{"formula": "oxygen-vacancy–fluorine complex near the interface of a-SiO2-capped β-Ga2O3(-201)", "case": "at a depth of 1.0 Å inside the β-Ga2O3, measured from interface 1", "xc": "hybrid DFT (HSE06)", "remark": "one site in one model; not checked against measurements", "binding energy (positive if bound) relative to interstitial F 5.7 Å into the amorphous SiO2 (Fermi level at the VBM of β-Ga2O3) [eV]": 0.31, "binding energy (positive if bound) relative to interstitial F 5.7 Å into the amorphous SiO2 (Fermi level at mid-gap of β-Ga2O3) [eV]": 1.84, "binding energy (positive if bound) relative to interstitial F 5.7 Å into the amorphous SiO2 (Fermi level at the CBM of β-Ga2O3) [eV]": 0.79}